With GGA-PBEsol, we obtain for Ga2AlP3 (space group I-4m2) a calculated bandgap of 1.47 eV. Calculations on cubic Zr3TaC4 (space group Pm-3m, cubic) with r2SCAN meta-GGA yield a Poisson's ratio ν_H in the Hill approximation of 0.201, a polycrystalline longitudinal sound velocity of 7.845 km/s, a v_t (polycrystal) of 4.800 km/s and a Debye temperature derived from elastic moduli of 679.8 K. With PBEsol0, we obtain for rhombohedral YScIn2N4 (space group R-3m, rhombohedral) (-4.5% uniaxial strain along [11-20], other dimensions held) a calculated bandgap of 3.27 eV. Calculations on trigonal lanthanum lutetium oxide (space group P3m1, trigonal) (-0.8% biaxial strain in the (0001) plane) with MACE-MPA-0 (machine-learned potential) yield a cell volume per atom of 14.6 Å³/atom. Calculations on tetragonal Cd6S3Se2Te (space group P4/mmm, tetragonal) with DFT-LDA (remark: doubtful) yield a D(E) averaged from about 0.4 eV below to about 0.4 eV above E_F of 0.191 states/eV per atom. Calculations on 1T-HfSe2 (space group P-3m1) (+1.6% biaxial strain in the (0001) plane) with PBE+D3(BJ) yield a unit-cell edge length a of 3.775 Å, a c lattice constant of 6.039 Å, a D_calc of 7.497 g cm⁻³, a ⟨d_NN⟩ of 2.679 Å, a shortest Hf–neighbor distance in the first coordination shell of 2.679 Å and a distance from Hf to its farthest first-shell neighbor of 2.679 Å. When unstrained HfSe2 (P-3m1) is measured, the density is 7.46 g/cm³. When unstrained HfSe2 (hexagonal, P-3m1) is measured, a = 3.75 Å. Calculations on tetragonal CsFeBr4 (space group P4/mmm, tetragonal) with r2SCAN+rVV10 yield a calculated bandgap of 0.89 eV. With GFN1-xTB (tight binding), we obtain for orthorhombic In6P5As (space group Pmm2, orthorhombic) a bulk modulus K of 65 GPa.